Relaxed structures from a DFT study of these cases:
- an In dangling bond (backed by two As and one O) with added Cl near the interface of Al2O3 on In-terminated InAs(001)
- an In dangling bond (backed by two As and one O) near the interface of Al2O3 on In-terminated InAs(001)

They can include metastable forms and reference structures, such as a clean host or a free molecule. Learned potentials proposed many of the starting structures, and made any amorphous part.

A periodic cell (Al62As40ClHIn48O104), relaxed in r2SCAN:
256
Lattice="12.2171 0 0 0 12.2171 0 -0.1269 -0.2775 28.9809" pbc="T T T"
In 3.337 5.415 0.044
In 2.667 0.191 0.335
In 6.159 2.896 0.506
In 6.357 8.698 0.464
Cl 10.917 4.928 0.628
In 11.918 9.056 0.568
In 9.215 11.813 0.572
In 8.975 6.41 1.145
As 1.58 4.115 1.539
As 4.466 7.334 1.634
As 1.482 10.582 1.798
As 10.724 1.311 1.852
As 4.452 1.443 1.862
As 7.431 10.572 1.972
As 7.494 4.524 2.083
As 10.746 7.72 2.471
In 0.164 5.765 3.18
In 3.037 8.974 3.233
In 9.194 2.945 3.33
In 3.027 2.999 3.408
In 0.057 12.103 3.432
In 5.942 12.129 3.431
In 5.901 6.042 3.483
In 9.023 9.267 3.644
As 10.744 4.438 4.842
As 1.535 7.443 4.81
As 1.531 1.441 4.941
As 7.59 1.427 4.854
As 4.476 10.502 4.882
As 4.477 4.48 5.022
As 7.514 7.551 4.956
As 10.685 10.711 5.044
In 9.138 5.971 6.329
In 6.08 2.925 6.432
In 12.163 2.915 6.444
In -0.026 8.967 6.359
In 3.001 12.064 6.426
In 9.073 -0.032 6.502
In 2.974 6.04 6.513
In 6.022 9.061 6.487
As 4.542 1.375 7.941
As 7.61 4.479 7.915
As 10.627 7.475 7.909
As 1.457 10.535 7.914
As 10.618 1.458 8.009
As 1.444 4.451 7.98
As 4.551 7.519 8.024
As 7.557 10.6 7.99
In 9.089 9.002 9.443
In 12.132 12.054 9.434
In 2.991 2.9 9.451
In 9.074 2.976 9.507
In 6.077 5.943 9.508
In 12.083 5.923 9.493
In 3.026 9.097 9.467
In 6.042 12.117 9.544
As 1.496 7.478 10.852
As 1.425 1.382 10.969
As 7.562 1.467 11.049
As 4.534 4.372 10.997
As 7.595 7.48 11.025
As 10.62 10.533 10.954
As 10.58 4.416 11.106
As 4.489 10.616 11.058
In 2.954 5.946 12.401
In 0.024 8.996 12.365
In 6.013 8.999 12.512
In 9.104 12.085 12.468
In 2.951 -0.037 12.569
In 12.105 2.81 12.573
In 9.104 6 12.638
In 6.008 2.908 12.656
As 4.38 7.488 13.928
As 10.832 7.506 13.926
As 7.486 10.653 13.931
As 1.424 4.437 13.976
As 1.403 10.567 13.973
As 10.651 1.215 14.174
As 4.451 1.386 14.221
As 7.464 4.53 14.198
In 9.193 9.154 15.167
In 8.764 2.569 15.352
In 3.173 3.286 15.514
In 2.913 9.124 15.527
In -0.012 5.938 15.556
In 5.74 5.989 15.651
H 8.246 7.695 15.654
In 11.988 11.664 15.719
In 5.871 11.86 15.71
O 7.193 1.307 15.976
O 4.713 10.078 16.122
O 10.99 9.892 16.264
O 4.001 5.005 16.496
O 10.924 5.131 16.851
O 6.372 7.556 16.909
O 1.388 6.722 16.984
O 1.181 0.066 17.196
O 3.759 7.698 17.177
Al 5.147 8.762 17.226
O 2.339 2.629 17.314
O 8.277 9.808 17.252
O 8.902 2.656 17.4
O 1.73 9.625 17.472
Al 3.026 6.087 17.567
O 9.727 7.729 17.627
Al 7.935 8.067 17.587
Al 7.236 1.354 17.745
O 11.419 1.746 17.743
O 8.133 5.332 17.785
Al 9.775 5.955 17.785
O 5.982 0.079 17.913
Al 0.891 1.674 17.887
Al 10.732 9.189 17.855
Al 1.322 8.075 18.136
O 8.627 0.451 18.433
Al 1.843 11.147 18.371
Al 8.176 3.775 18.544
Al 8.65 10.945 18.524
O 5.687 9.633 18.612
Al 9.951 1.74 18.684
O 6.671 2.798 18.674
O 10.413 10.662 18.791
Al 2.873 3.144 18.945
O 2.569 4.889 18.932
O 11.986 8.46 18.924
O 3.406 11.482 18.924
Al 5.086 11.25 18.991
O 7.525 7.712 19.305
O 5.478 5.157 19.368
O 2.373 7.368 19.353
O 9.934 5.872 19.539
O 1.54 2.109 19.552
O 9.158 3.026 19.834
Al 6.351 6.512 19.89
O 0.766 11.527 19.852
Al 5.722 3.553 19.972
O 8.041 10.197 19.95
O 4.165 2.656 20.065
Al 11.176 11.509 20.141
Al 6.557 9.165 20.197
O 10.604 0.935 20.276
O 11.495 3.383 20.442
Al 1.905 5.723 20.408
O 0.171 6.179 20.357
O 5.249 7.83 20.37
Al 11.081 5.025 20.534
Al 11.64 7.845 20.586
Al 3.54 7.918 20.562
O 5.555 10.834 20.751
Al 9.046 6.592 20.935
Al 0.782 2.782 20.986
O 9.898 8.128 21.023
O 3.004 9.452 21.23
Al 10.054 2.382 21.335
O 7.422 6.06 21.255
Al 1.534 -0.043 21.374
Al 8.911 9.731 21.441
O 6.561 3.603 21.502
O 1.68 4.212 21.49
O 3.071 6.505 21.516
O 10.601 10.529 21.517
O 3.28 0.131 21.618
O 5.869 1.163 21.739
Al 4.182 1.727 21.678
O 10.066 5.416 21.937
O 7.365 8.771 21.931
Al 4.1 10.714 21.89
O 0.356 8.287 21.956
O 0.806 1.405 22.071
O 8.748 1.628 22.282
O 8.245 11.157 22.34
Al 6.589 11.831 22.272
O 0.852 10.954 22.429
Al 1.703 9.375 22.517
Al 7.098 2.329 22.677
Al 6.97 5.083 22.678
O 3.581 2.822 22.901
O 11.001 2.99 22.91
O 5.211 5.158 23.032
Al 3.996 6.43 22.993
Al 11.439 10.774 23.081
O 4.854 7.898 23.196
O 5.351 10.96 23.163
Al 1.621 4.462 23.293
Al 8.969 0.192 23.427
O 0.275 5.579 23.371
Al 6.573 8.097 23.377
O 10.851 0.222 23.488
O 8.044 3.904 23.458
Al 10.759 4.957 23.547
Al 12.073 1.679 23.628
O 2.994 10.393 23.6
O 7.179 0.581 23.799
Al 0.146 7.436 23.772
O 1.894 8.185 23.786
Al 4.628 3.742 23.94
O 7.284 6.529 23.945
O 2.856 5.519 24.065
O 5.999 2.688 24.191
O 10.618 6.752 24.198
O 11.594 9.387 24.151
O 1.042 3.117 24.279
Al 4.247 11.274 24.447
O 6.611 9.035 24.943
O 8.964 11.287 24.92
O 4.421 0.633 25.099
Al 8.362 3.58 25.13
Al 2.693 9.131 25.078
O 0.642 0.868 25.221
O 10.052 4.217 25.163
Al 6.389 1.253 25.287
Al 7.498 10.449 25.499
O 4.464 4.505 25.605
Al 7.326 6.334 25.749
O 0.513 7.555 25.679
O 8.088 1.961 25.822
Al 3.374 5.923 25.762
O 3.586 7.708 25.794
O 4.242 10.095 25.766
Al 1.306 2.422 25.876
Al 10.447 6.891 25.913
Al 12.042 9.262 25.88
O 1.487 10.143 26.013
Al 5.236 8.402 26.147
O 7.271 4.564 26.162
O 6.438 11.697 26.195
O 11.423 10.891 26.418
Al 0.709 11.764 26.416
O 5.882 6.842 26.538
O 8.777 7 26.457
Al 9.732 11.097 26.52
Al 4.069 1.348 26.67
Al 10.893 4.026 26.731
O 5.622 2.185 26.785
O 2.751 2.37 26.755
Al 5.665 3.988 26.759
O 10.726 8.416 26.807
O 11.405 5.702 26.88
O 8.426 9.903 26.895
O 0.152 3.113 26.989
O 2.277 5.645 27.116
Al 5.115 10.938 27.108
Al 0.736 6.594 27.167
Al 8.663 1.704 27.5
O 9.506 0.166 27.643
O 9.914 2.896 27.629
Al 9.137 8.508 27.699
O 5.544 9.36 27.71
O 4.036 -0.085 27.764
O 0.962 0.368 27.986
O 5.06 4.244 28.4
O 0.83 7.534 28.585
O 7.584 1.489 28.837
In 11.875 2.1 28.782
O 8.083 7.636 28.888
O 10.018 9.702 28.898

A periodic cell (Al62As40ClHIn48O104), relaxed in HSE06:
256
Lattice="12.2171 0 0 0 12.2171 0 -0.1269 -0.2775 28.9809" pbc="T T T"
In 3.331 5.447 0.049
In 2.661 0.193 0.322
In 6.362 8.727 0.459
In 6.143 2.973 0.555
Cl 10.872 4.941 0.582
In 11.932 9.032 0.602
In 9.287 11.752 0.603
In 8.962 6.421 1.153
As 1.55 4.154 1.541
As 4.481 7.354 1.648
As 10.734 1.324 1.847
As 1.481 10.594 1.808
As 4.436 1.465 1.857
As 7.444 10.581 1.983
As 7.489 4.561 2.142
As 10.735 7.711 2.489
In 0.16 5.78 3.221
In 3.041 8.989 3.239
In 9.189 2.945 3.336
In 3.001 3.015 3.398
In 0.056 12.118 3.438
In 5.937 12.152 3.418
In 5.89 6.073 3.519
In 9.019 9.264 3.664
As 1.535 7.463 4.821
As 7.583 1.435 4.859
As 1.526 1.453 4.947
As 10.735 4.436 4.855
As 4.482 10.521 4.88
As 4.459 4.486 5.021
As 7.511 7.566 4.987
As 10.683 10.72 5.043
In 9.134 5.973 6.343
In 6.068 2.938 6.43
In 12.187 8.983 6.366
In 3 12.075 6.425
In 9.069 -0.026 6.502
In 12.159 2.919 6.453
In 2.967 6.046 6.517
In 6.015 9.083 6.499
As 4.537 1.387 7.943
As 7.601 4.482 7.921
As 10.625 7.485 7.911
As 1.456 10.549 7.915
As 10.612 1.462 8.012
As 1.438 4.459 7.983
As 4.543 7.53 8.023
As 7.556 10.613 7.998
In 9.087 9.01 9.444
In 12.131 12.064 9.437
In 6.036 -0.087 9.544
In 2.984 2.909 9.454
In 9.068 2.98 9.509
In 12.078 5.931 9.494
In 6.07 5.955 9.505
In 3.02 9.105 9.467
As 1.491 7.484 10.85
As 1.419 1.392 10.972
As 4.527 4.386 10.994
As 7.592 7.486 11.021
As 10.618 10.541 10.954
As 7.557 1.472 11.051
As 10.576 4.422 11.103
As 4.484 10.627 11.053
In 2.944 5.952 12.399
In 0.018 8.998 12.359
In 6.013 9.011 12.5
In 9.099 12.09 12.466
In 2.949 -0.027 12.565
In 12.096 2.818 12.575
In 6.002 2.921 12.647
In 9.098 6.004 12.634
As 4.371 7.507 13.91
As 10.827 7.511 13.919
As 7.485 10.655 13.929
As 1.417 4.445 13.975
As 1.407 10.565 13.963
As 10.644 1.218 14.171
As 4.446 1.401 14.214
As 7.457 4.533 14.193
In 9.191 9.157 15.164
In 8.747 2.565 15.352
In 3.158 3.291 15.519
In 2.923 9.139 15.522
In -0.017 5.948 15.555
In 5.719 6.006 15.62
H 8.256 7.696 15.642
In 11.992 11.655 15.701
In 5.865 11.871 15.698
O 7.185 1.309 15.975
O 4.72 10.08 16.112
O 10.976 9.903 16.263
O 3.993 5.017 16.476
O 10.927 5.156 16.849
O 6.378 7.557 16.881
O 1.386 6.73 16.977
O 1.159 0.067 17.192
O 3.759 7.703 17.159
Al 5.152 8.759 17.209
O 2.338 2.626 17.318
O 8.288 9.804 17.255
O 8.896 2.644 17.395
O 1.726 9.626 17.465
Al 3.021 6.096 17.555
O 9.72 7.726 17.629
Al 7.932 8.069 17.586
Al 7.237 1.346 17.743
O 11.419 1.764 17.751
O 8.147 5.321 17.803
Al 9.778 5.956 17.798
Al 10.72 9.189 17.85
O 5.981 0.069 17.897
Al 0.885 1.675 17.893
Al 1.321 8.078 18.132
O 8.627 0.444 18.427
Al 1.836 11.149 18.361
Al 8.178 3.762 18.544
Al 8.649 10.94 18.526
O 5.682 9.624 18.601
Al 9.95 1.736 18.684
O 6.675 2.786 18.677
O 10.409 10.656 18.794
Al 2.869 3.148 18.946
O 2.573 4.893 18.924
O 11.981 8.457 18.915
O 3.402 11.476 18.902
Al 5.08 11.242 18.972
O 2.379 7.368 19.343
O 7.511 7.712 19.295
O 5.496 5.149 19.371
O 1.537 2.117 19.553
O 9.948 5.878 19.552
O 9.162 3.016 19.83
O 0.762 11.534 19.844
Al 6.356 6.508 19.894
O 8.032 10.195 19.948
Al 5.727 3.547 19.972
O 4.166 2.658 20.059
Al 11.172 11.507 20.139
Al 6.549 9.16 20.188
O 10.601 0.931 20.273
Al 1.907 5.723 20.4
O 0.176 6.18 20.356
O 5.247 7.825 20.365
O 11.49 3.383 20.45
Al 11.09 5.027 20.546
Al 11.633 7.842 20.579
Al 3.541 7.916 20.561
O 5.543 10.832 20.732
Al 9.055 6.586 20.947
Al 0.777 2.783 20.989
O 9.893 8.127 21.024
O 2.999 9.449 21.224
Al 10.053 2.375 21.334
O 7.43 6.058 21.256
Al 1.527 -0.041 21.365
Al 8.9 9.729 21.435
O 6.563 3.598 21.502
O 1.674 4.215 21.488
O 3.072 6.502 21.508
O 10.588 10.53 21.512
O 3.273 0.136 21.604
O 5.867 1.161 21.734
Al 4.184 1.728 21.672
O 10.073 5.416 21.944
O 7.359 8.768 21.924
Al 4.092 10.72 21.868
O 0.344 8.289 21.951
O 0.798 1.402 22.067
O 8.744 1.623 22.282
O 8.234 11.153 22.338
Al 6.583 11.832 22.27
O 0.843 10.953 22.411
Al 1.694 9.375 22.508
Al 7.097 2.326 22.677
Al 6.968 5.077 22.675
O 3.585 2.821 22.892
O 10.995 2.986 22.911
O 5.211 5.152 23.027
Al 3.996 6.42 22.984
Al 11.433 10.773 23.068
O 5.338 10.958 23.142
O 4.854 7.883 23.187
Al 1.618 4.463 23.291
Al 8.96 0.184 23.423
O 0.273 5.576 23.38
Al 6.567 8.089 23.367
O 10.842 0.215 23.482
O 8.04 3.902 23.458
Al 12.064 1.675 23.622
Al 10.761 4.956 23.553
O 2.98 10.393 23.593
O 7.174 0.579 23.796
Al 0.141 7.441 23.771
O 1.88 8.189 23.776
Al 4.628 3.738 23.933
O 7.282 6.527 23.939
O 2.858 5.517 24.06
O 11.585 9.396 24.145
O 5.999 2.683 24.183
O 10.621 6.751 24.196
O 1.043 3.109 24.266
Al 4.243 11.26 24.433
O 6.6 9.034 24.931
O 8.949 11.286 24.923
O 4.422 0.612 25.089
Al 8.351 3.579 25.13
Al 2.665 9.134 25.073
O 0.607 0.877 25.225
O 10.044 4.22 25.169
Al 6.385 1.251 25.283
Al 7.488 10.439 25.5
O 4.454 4.496 25.597
Al 7.311 6.328 25.74
O 0.518 7.574 25.675
O 8.083 1.964 25.828
Al 3.385 5.93 25.757
O 3.572 7.716 25.778
O 4.227 10.088 25.756
Al 1.301 2.42 25.864
Al 10.435 6.881 25.906
Al 12.022 9.269 25.872
O 1.463 10.158 26.005
Al 5.221 8.402 26.125
O 7.256 4.56 26.159
O 6.43 11.685 26.192
O 11.398 10.897 26.431
Al 0.684 11.771 26.417
O 5.856 6.837 26.503
O 8.766 6.982 26.456
Al 9.705 11.097 26.524
Al 4.068 1.326 26.655
O 2.744 2.332 26.735
Al 10.909 4.024 26.725
O 5.606 2.175 26.76
Al 5.651 3.969 26.751
O 10.71 8.409 26.782
O 11.414 5.705 26.86
O 8.42 9.883 26.888
O 0.186 3.145 26.992
O 2.292 5.673 27.121
Al 5.103 10.929 27.092
Al 0.737 6.608 27.155
Al 8.65 1.711 27.512
O 9.981 2.826 27.597
O 9.416 0.131 27.674
Al 9.135 8.492 27.689
O 5.531 9.353 27.698
O 4.029 -0.1 27.761
O 0.946 0.369 27.989
O 5.038 4.247 28.389
O 0.817 7.538 28.576
O 7.569 1.643 28.84
In 11.873 2.113 28.763
O 8.075 7.635 28.889
O 10.04 9.662 28.899

A periodic cell (Al62As40H2In48O104), relaxed in r2SCAN:
256
Lattice="12.2171 0 0 0 12.2171 0 -0.1269 -0.2775 28.9809" pbc="T T T"
In 3.293 5.412 0.028
In 2.67 0.145 0.338
In 8.952 6.125 0.538
In 6.313 8.724 0.48
In 11.915 9.033 0.502
In 6.158 2.908 0.554
In 9.183 11.851 0.593
As 1.37 4.167 1.426
As 4.442 7.304 1.623
As 1.443 10.552 1.788
As 10.72 1.316 1.88
As 4.395 1.46 1.856
As 7.402 10.574 1.976
As 7.544 4.528 2.054
As 10.621 7.399 2.075
In 0.069 5.778 3.223
In 3 8.935 3.198
In 9.152 2.914 3.345
In 2.848 2.993 3.317
In 5.913 6.003 3.439
In 9.041 9.023 3.404
In 0.007 12.047 3.435
In 5.891 12.123 3.426
As 7.553 1.393 4.85
As 1.492 7.415 4.784
As 1.475 1.404 4.928
As 4.405 4.432 4.913
As 10.7 4.399 4.869
As 7.502 7.509 4.918
As 4.435 10.468 4.858
As 10.612 10.537 4.901
In 9.091 5.938 6.333
In 12.146 8.931 6.339
In 6.008 2.904 6.381
In 6.01 9.033 6.441
In 2.973 12.037 6.404
In 9.055 12.065 6.402
In 12.128 2.873 6.453
In 2.95 5.984 6.46
As 4.509 1.349 7.922
As 10.567 1.368 7.95
As 7.55 4.438 7.891
As 10.597 7.44 7.904
As 1.42 10.504 7.885
As 1.423 4.42 7.963
As 4.523 7.483 7.969
As 7.534 10.56 7.965
In 2.967 2.875 9.443
In 9.067 8.975 9.433
In 3.006 9.064 9.427
In 12.105 12.023 9.418
In 9.04 2.918 9.453
In 6.042 5.923 9.486
In 12.065 5.895 9.481
In 6.027 12.095 9.515
As 1.48 7.456 10.836
As 10.598 10.508 10.949
As 1.398 1.356 10.956
As 7.541 1.439 11.037
As 4.51 4.353 10.989
As 7.567 7.455 11.008
As 4.469 10.591 11.026
As 10.548 4.371 11.067
In 2.934 5.93 12.395
In 0.013 8.976 12.356
In 2.944 -0.056 12.55
In 6 8.991 12.495
In 9.088 12.067 12.463
In 12.085 2.795 12.561
In 5.996 2.896 12.645
In 9.09 5.974 12.61
As 4.361 7.486 13.913
As 10.816 7.482 13.912
As 7.474 10.636 13.932
As 1.403 4.424 13.975
As 1.397 10.552 13.964
As 10.637 1.202 14.171
As 4.44 1.374 14.211
As 7.451 4.522 14.191
In 9.2 9.151 15.165
In 8.757 2.568 15.352
In 3.169 3.283 15.507
In 2.912 9.124 15.528
In -0.018 5.937 15.564
In 5.728 6.004 15.635
H 8.264 7.694 15.676
In 11.996 11.66 15.713
In 5.87 11.863 15.716
O 7.186 1.312 15.983
O 4.711 10.082 16.12
O 10.994 9.889 16.264
O 3.997 5.008 16.487
O 10.94 5.146 16.887
O 6.374 7.565 16.898
O 1.391 6.732 16.984
O 1.168 0.076 17.206
O 3.763 7.701 17.172
Al 5.149 8.77 17.227
O 2.356 2.631 17.32
O 8.28 9.82 17.254
O 8.9 2.664 17.401
O 1.735 9.636 17.479
Al 3.028 6.092 17.561
O 9.734 7.742 17.644
Al 7.94 8.075 17.581
Al 7.242 1.363 17.754
O 11.43 1.789 17.757
O 8.151 5.351 17.821
Al 9.792 5.973 17.822
O 5.989 0.086 17.924
Al 0.899 1.69 17.896
Al 10.739 9.199 17.862
Al 1.327 8.083 18.14
O 8.638 0.464 18.436
Al 1.843 11.159 18.378
Al 8.656 10.956 18.526
Al 8.188 3.785 18.553
O 5.674 9.643 18.619
Al 9.96 1.755 18.689
O 6.686 2.805 18.694
O 10.422 10.675 18.794
Al 2.895 3.153 18.947
O 2.584 4.899 18.936
O 11.993 8.469 18.93
O 3.406 11.506 18.923
Al 5.084 11.263 19
O 7.517 7.741 19.297
O 5.493 5.167 19.387
O 2.384 7.38 19.355
O 1.554 2.131 19.56
O 9.964 5.899 19.575
O 9.186 3.047 19.837
Al 6.368 6.527 19.895
O 0.773 11.541 19.867
Al 5.741 3.566 19.993
O 8.044 10.22 19.958
O 4.184 2.666 20.074
Al 11.182 11.524 20.147
Al 6.561 9.181 20.198
O 10.615 0.952 20.281
Al 1.926 5.738 20.414
O 0.194 6.192 20.375
O 5.26 7.841 20.387
O 11.514 3.399 20.5
Al 11.105 5.044 20.574
Al 3.551 7.936 20.561
Al 11.643 7.855 20.592
O 5.555 10.846 20.76
Al 0.818 2.803 21.004
Al 9.071 6.601 20.975
O 9.903 8.148 21.041
O 3.008 9.464 21.237
Al 10.076 2.401 21.346
O 7.441 6.08 21.261
Al 1.539 -0.031 21.392
Al 8.913 9.752 21.449
O 6.589 3.62 21.522
O 1.708 4.235 21.512
O 3.088 6.527 21.521
O 10.602 10.55 21.525
O 3.289 0.144 21.626
Al 4.203 1.732 21.683
O 5.893 1.183 21.754
O 7.368 8.797 21.936
Al 4.108 10.724 21.908
O 10.086 5.436 21.973
O 0.347 8.305 21.967
O 0.815 1.423 22.086
O 8.767 1.648 22.285
Al 6.604 11.855 22.29
O 0.854 10.965 22.447
O 8.253 11.178 22.358
Al 1.701 9.383 22.518
Al 7.126 2.349 22.696
Al 6.994 5.108 22.69
O 3.629 2.822 22.913
O 10.995 3.014 22.967
O 5.234 5.172 23.044
Al 4.023 6.443 22.99
Al 11.438 10.783 23.092
O 4.862 7.92 23.218
O 5.364 10.994 23.178
Al 1.629 4.508 23.312
Al 8.99 0.217 23.432
O 0.271 5.602 23.39
Al 6.582 8.128 23.385
O 10.867 0.239 23.495
O 8.089 3.943 23.473
Al 12.087 1.702 23.647
Al 10.756 4.955 23.597
O 3.009 10.416 23.598
O 7.21 0.626 23.827
Al 0.125 7.453 23.795
O 1.867 8.222 23.811
O 7.298 6.561 23.941
Al 4.661 3.749 23.952
O 2.873 5.562 24.069
O 6.055 2.725 24.228
O 11.559 9.393 24.169
O 1.078 3.142 24.28
O 10.611 6.733 24.265
Al 4.25 11.318 24.452
O 8.974 11.333 24.931
O 6.624 9.067 24.954
O 4.425 0.674 25.11
Al 2.695 9.171 25.077
O 0.653 0.897 25.23
Al 8.35 3.623 25.157
Al 6.427 1.285 25.332
O 10.048 4.227 25.26
Al 7.512 10.483 25.508
O 4.462 4.503 25.61
Al 7.325 6.383 25.745
O 0.469 7.562 25.69
Al 3.419 5.959 25.762
O 3.569 7.753 25.805
O 4.245 10.133 25.763
O 8.137 2.025 25.913
Al 1.316 2.459 25.884
Al 12.027 9.28 25.898
Al 10.46 6.912 25.986
O 1.478 10.163 26.011
Al 5.225 8.436 26.141
O 7.253 4.612 26.165
O 6.448 11.73 26.203
O 8.759 7.11 26.431
O 11.42 10.915 26.419
Al 0.71 11.782 26.411
O 5.839 6.851 26.492
Al 9.737 11.171 26.532
Al 4.074 1.374 26.688
O 5.632 2.207 26.807
O 2.744 2.382 26.794
Al 5.66 4.012 26.779
Al 10.878 4.06 26.831
O 10.745 8.438 26.897
O 8.442 9.98 26.916
O 0.136 3.119 26.982
O 11.427 5.726 27
O 2.296 5.649 27.088
Al 5.123 10.963 27.109
Al 0.777 6.617 27.169
Al 8.719 1.768 27.594
O 9.565 0.229 27.674
Al 9.111 8.575 27.731
O 5.537 9.38 27.703
O 4.039 -0.071 27.769
O 10.015 2.929 27.886
O 0.962 0.358 27.996
H 9.193 5.1 28.031
O 5.04 4.255 28.418
O 0.938 7.584 28.561
In 11.913 2.035 28.78
O 7.587 1.484 28.872
O 8.021 7.717 28.883
O 10 9.744 28.952
